{"compound": "amorphous InGaZnO_x (In/Ga/Zn molar ratio 2/1/2)", "system": "Ga atom (with a share of the trapped electrons; neighbours O at 1.86, 1.90 and 1.92 Å; nearest metal In at 2.59 Å; 2.45 Å from the defect) at interstitial H (charge -1; as a hydroxyl; nearest metals Zn at 2.3 Å, Ga at 2.5 Å, Ga at 2.5 Å, Zn at 2.6 Å and Zn at 2.8 Å)", "method": "r²SCAN", "remark": "such values missed their lab check; a learned potential made the glass; metals trap two of the electrons, and in HSE06 such forms are almost never as stable as charge +1", "gallium-71 quadrupolar coupling C_Q [MHz]": -10.9, "electric-field-gradient (EFG) asymmetry η": 0.47}
{"compound": "methylated a-SiO2 representing SiOCH, with surface densities of 2.8 nm⁻² for Si-CH3 and 1.4 nm⁻² for OH", "system": "reaction Ru(tmm)(CO)3 → Ru(tmm)(CO)2* + CO (Ru(tmm)(CO)3 = tricarbonyl(trimethylenemethane)ruthenium) at a full inhibitor layer of 1,3-dimethylimidazol-2-ylidene (bound by IMe + H* → C5H9N2*; 0.7 per nm²), cell footprint 1.45 nm², gas pressure set to 10 Pa", "method": "transition-state theory on HSE06-D3(BJ)//r²SCAN+rVV10", "remark": "not checked against measurements; an unconfirmed saddle; one patch of a glass that a learned potential made; the slab may have a lower form; with estimated vibrations", "Arrhenius activation energy referenced to the adsorbed state at 250 °C [eV]": 1.69, "log k (base 10, k in s⁻¹) for the surface reaction from the adsorbed state at 250 °C": -3.2, "log kb (base 10, backward reaction, s⁻¹) at 250 °C": 8.3, "log10 of the reaction probability per surface collision at 250 °C": -16.2}
{"compound": "clean NiSi(010) surface (indexed in Pnma with b as the shortest axis)", "system": "surface Ni atom (bonded to 3 Si, and to N of the adsorbate; level with the adsorbate-free surface's top heavy atom) beside intact adsorbed NO, θ = 0.89 nm⁻²", "method": "PBEsol ΔSCF on r²SCAN+rVV10 geometries", "remark": "its lab check passed, but had no case like this; the thin slab distorts; the surface is metastable, as it has a lower form; at best metastable, as a reacted form is lower", "Ni 2p3/2 core-level shift with respect to the substrate line [eV]": -0.98}
{"compound": "Pd2Si", "space_group": "#189", "system": "Si on Pd's site paired with one Pd vacancy", "method": "GGA-PBEsol", "remark": "the same calculation in r2SCAN missed its lab check on diffusion in compounds; its lowest form is 2 × Pd vacancy plus Si interstitial; a lower path may exist; may not be converged with the cell's size; may depend on the cell's size; the crystal distorts easily, so it may depend on the cell", "defect formation energy plus migration barrier along the c axis, stoichiometric crystal at 300 °C [eV]": 4.18}
{"compound": "freestanding Hf0.5Zr0.5O2 membrane with (111) faces and 5 cation layers, derived from the monoclinic P21/c polymorph", "system": "alternating Hf/Zr planes, under -3% in-plane biaxial strain, no adsorbates", "method": "r²SCAN+rVV10", "remark": "not checked against measurements; the k-mesh can miss a band edge", "EA (bulk band edge, higher-vacuum-level surface) [eV]": 2.92, "electron affinity E_vac − EC (bulk EC, lower of the two faces' vacuum levels) [eV]": 2.89}
{"compound": "superlattice of alternating rutile TiO2 and HfO2 layers in the (101) orientation", "system": "repeated bilayer of 1 and 1 cation planes, free of stress, Pc, expressed in the ideal rutile basis", "method": "GGA-PBEsol", "remark": "not checked against measurements; undoped rutile TiO2 comes out much too soft", "mean Ti polar displacement ⟨ua⟩ [angstrom]": 0.138, "mean Ti polar displacement along the b axis [angstrom]": 0.000, "mean polar off-centring of titanium along the c axis [angstrom]": 0.075}
{"compound": "dissociation of C2F5Cl into CF3CFCl and F in the gas phase", "system": "parent molecule: chloropentafluoroethane", "method": "PBE0-D3(BJ)//ωB97X-D3(BJ)", "remark": "not checked against measurements", "BDE(0 K) [eV]": 4.78}
{"compound": "adsorbed HI on Al-terminated RuAl(100)", "method": "RPBE//rev-vdW-DF2", "remark": "the same calculation in rev-vdW-DF2 missed its lab check", "E_ads (negative if bound) [eV]": -0.03}
{"compound": "the gas-phase dissociative ionization e⁻ + TaO2(OH) → TaO(OH) + O⁺ + 2 e⁻", "method": "B2GP-PLYP-D3(BJ)//ωB97X-D3(BJ)", "remark": "not checked against measurements", "thermodynamic threshold (T = 0 K) [eV]": 20.45}
{"compound": "bixbyite In2O3", "system": "vacancy on the In sublattice next to a vacancy on the O sublattice, charge 0, spin 1/2, on the In site with 6 O at a mean 2.19 Å, about C1 symmetry, nucleus: In with 6 O at 2.13 to 2.25 Å, 2.25 Å from the atom with the most spin", "method": "r²SCAN on HSE06 geometries", "remark": "this charge is never the stable one; the isotropic part lacks core polarization", "isotropic hyperfine coupling constant a_iso for ¹¹⁵In [MHz]": -73.2, "axial hyperfine parameter b for indium-115 (with A∥ = a + 2b) [MHz]": -2.69}
{"compound": "SiCl4_ads → SiCl3_ads + Cl_ads on silicon-terminated tetragonal WSi2(112)", "method": "harmonic transition-state theory on RPBE//rev-vdW-DF2", "remark": "the saddle is mainly another motion than the bond's breaking", "log10 of the site-normalized backward rate constant in s⁻¹ at unit coverages, 300 °C": -6.9, "log10 of the reaction probability per gas-surface collision at 300 °C": -12.5}
{"compound": "bare Co(0001) surface", "system": "HfCl4 adsorbed on a full inhibitor layer of butanethiol (bound by BuSH → C4H9S* + ½ H2; 6.1 per nm²), less one molecule per cell,, surface cell area 1.47 nm²", "method": "transition-state theory on r²SCAN+rVV10", "remark": "not checked against measurements; with estimated vibrations", "log10 of the first-order rate constant for molecular desorption in s⁻¹ at 150 °C": 12.5}